HfNbS4 in P-3m1, neutral S vacancy (next to 3 Hf), 24-atom cell by r²SCAN+D3(BJ) => average displacement of first-nearest-neighbor atoms away from the defect site -0.002 Å, maximum host-atom displacement 0.024 Å
Mg2Sc in P6_3/mmc by PET-OMAD-S (machine-learned potential) => mean atomic volume 23 Å³ per atom